Simulation summary

1. amorphous InGaZnO4 (cooled at 3 K/ps), Ga atom (bonded to 4 O at 1.85 to 1.89 Å) (the lower in coupling of 2 such), defect-free, quenched sample 5: HSE06 on r2SCAN geometries (remark: such values missed their lab check; a learned potential made the glass) gallium-71 quadrupolar coupling C_Q -10.5 MHz